Calculated properties

| crystal | symmetry | case | method | remark | result |
|---|---|---|---|---|---|
| MgHfP2 | R-3m, no. 166 | - | DFT (PBE) | - | density of states within about 0.4 eV of the Fermi level 0.174 states/eV per atom |
| WZrS3Se | - | sheet | DFT (PBEsol) | - | density of states within about 0.4 eV of the Fermi level 0.501 states/eV per atom |
| Ta3Nb4VC5N3 | Cm, no. 8 | - | r²SCAN+SOC | - | density of states within about 0.4 eV of the Fermi level 0.562 states/eV per atom |
| Ti3MoSi4 | Pm, no. 6 | substitutional Sn impurity at the Si site (site 4 of 4), 25% Sn substitution | RPBE | - | density of states within about 0.4 eV of the Fermi level 0.635 states/eV per atom |
| ZrTa5C6 | P-3m1, no. 164 | substitutional Sc impurity at the Ta site (site 3 of 3), 20% Sc substitution | optB88-vdW | - | density of states within about 0.4 eV of the Fermi level 0.266 states/eV per atom |
| MgCu2 | Fd-3m | - | LDA (VWN) | - | density of states within about 0.4 eV of the Fermi level 0.405 states/eV per atom |
| TiH | Fm-3m, no. 225 | - | WC | - | density of states within about 0.4 eV of the Fermi level 0.876 states/eV per atom |
| SnMgTiTe4 | - | freestanding sheet | r2SCAN meta-GGA | - | density of states within about 0.4 eV of the Fermi level 0.444 states/eV per atom; spin polarisation near the Fermi level 51.04 %; largest spin moment on one atom 0.572 μB |
| CoCuSi4 | R-3m | neutral Cu vacancy, 24-atom cell | DFT (PBE) | - | density of states within about 0.4 eV of the Fermi level 0.316 states/eV per atom |
| γ-MoC | - | substitutional W impurity at the Mo site, sublattice concentration 1/18 | DFT (PBEsol) | - | density of states within about 0.4 eV of the Fermi level 0.219 states/eV per atom |
| Si4Ge2CSn | P3m1, no. 156 | - | WC | - | density of states within about 0.4 eV of the Fermi level 0.190 states/eV per atom |
| Pd5InP | P4/mmm, no. 123 | neutral P self-interstitial, 28 atoms/cell | DFT (PBE) | - | density of states within about 0.4 eV of the Fermi level 0.394 states/eV per atom |
| ZrTaW2Si8 | C222, no. 21 | - | r2SCAN meta-GGA | - | density of states within about 0.4 eV of the Fermi level 0.287 states/eV per atom |
| ordered W0.6Mo0.4 | Fmmm, no. 69 | - | AM05 | - | density of states within about 0.4 eV of the Fermi level 0.569 states/eV per atom |
| A15 Nb3Pt | Pm-3n | Ta substituting for Nb, 1 in 24 | DFT (PBE) | doubtful | density of states within about 0.4 eV of the Fermi level 1.029 states/eV per atom |
| Ga3N2P | P3m1, no. 156 | - | DFT (PBEsol) | - | density of states within about 0.4 eV of the Fermi level 0.068 states/eV per atom |
| HfNbIr2O8 | C2/m, no. 12 | substitutional N impurity at the O site (next to 1 Hf and 2 Ir), 6.25% N substitution | DFT (PBE) | - | density of states within about 0.4 eV of the Fermi level 0.268 states/eV per atom |
| L12 TaAl3 | - | substitutional Cu impurity at the Al site, sublattice concentration 1/24 | DFT (PBE) | - | density of states within about 0.4 eV of the Fermi level 0.545 states/eV per atom |
| TiPtSe2Te2 | P-3m1 | Br substituting for Te, 12.5% Br | DFT-LDA | - | density of states within about 0.4 eV of the Fermi level 0.646 states/eV per atom; spin polarisation near the Fermi level 9.28 %; net spin moment of the cell 0.604 μB; largest spin moment on one atom 0.165 μB |
| TiTaRu2Al2 | Pmm2, no. 25 | substitutional Co impurity at the Ru site (next to 4 Al and 4 Ti), 25% Co substitution | DFT (PBE) | - | density of states within about 0.4 eV of the Fermi level 0.587 states/eV per atom |
| BeGeAsP | Pm, no. 6 | neutral Be antisite on the Ge site (site 2 of 2), 32 atoms/cell | DFT (PBE) | - | density of states within about 0.4 eV of the Fermi level 0.187 states/eV per atom |
| ZrPt3Si4 | Pm, no. 6 | neutral Pt antisite on the Si site (site 4 of 4), 32 atoms/cell | DFT (PBE) | - | density of states within about 0.4 eV of the Fermi level 0.436 states/eV per atom |
| ordered Hf0.5Ti0.5N | P4/mmm, no. 123 | - | BLYP | - | density of states within about 0.4 eV of the Fermi level 0.400 states/eV per atom |
| Sn2Si4C5Ge | Pm, no. 6 | substitutional In impurity at the Sn site (4-fold site), sublattice concentration 1/4 | r2SCAN meta-GGA | - | density of states within about 0.4 eV of the Fermi level 0.089 states/eV per atom |